Computed values

rev-vdW-DF2 gives the reaction Ru(C6H6)(tmm)(g) + 2 N2H4(g) → Ru(s) + C6H6(g) + 4 HCN(g) + 5 H2(g) (tmm: trimethylenemethane) (remark: this method missed its lab check, putting depositions too far uphill) a ZPE-uncorrected reaction energy (electronic energies only) of 3.16 eV, a ΔG_rxn (200 °C, each gas at 1 bar) of -2.83 eV, a ΔG_rxn (300 °C, each gas at 1 bar) of -3.80 eV and a ΔG_rxn (400 °C, each gas at 1 bar) of -4.79 eV.
r²SCAN+rVV10//rev-vdW-DF2 gives the reaction MoOCl4(g) + 2 H2O(g) → Mo(s) + 3/2 O2(g) + 4 HCl(g) (remark: this method missed its lab check, putting depositions too far uphill) a ZPE-uncorrected reaction energy (electronic energies only) of 8.14 eV, a ΔG_rxn (200 °C, each gas at 1 bar) of 6.19 eV, a ΔG_rxn (300 °C, each gas at 1 bar) of 5.86 eV and a ΔG_rxn (400 °C, each gas at 1 bar) of 5.53 eV.
RPBE//rev-vdW-DF2 gives the reaction 1/2 [RhCl(PF3)2]2(g) + 1/6 (CH3)2NNH2(g) → Rh(s) + 2 PF3(g) + 1/3 HCN(g) + HCl(g) (remark: this method missed its lab check, putting depositions too far uphill) a ZPE-uncorrected reaction energy (electronic energies only) of 1.32 eV, a ΔG_rxn (200 °C, each gas at 1 bar) of -0.92 eV, a ΔG_rxn (300 °C, each gas at 1 bar) of -1.33 eV and a ΔG_rxn (400 °C, each gas at 1 bar) of -1.74 eV.
RPBE//rev-vdW-DF2 predicts that the reaction Ir(acac)3(g) + 9/2 N2H4(g) → Ir(s) + 9 HCN(g) + 6 CO(g) + 15 H2(g) (acac: acetylacetonate) (remark: this method missed its lab check, putting depositions too far uphill) has a ZPE-uncorrected reaction energy (electronic energies only) of 15.84 eV, a ΔG_rxn (200 °C, each gas at 1 bar) of -5.12 eV, a ΔG_rxn (300 °C, each gas at 1 bar) of -8.59 eV and a ΔG_rxn (400 °C, each gas at 1 bar) of -12.09 eV.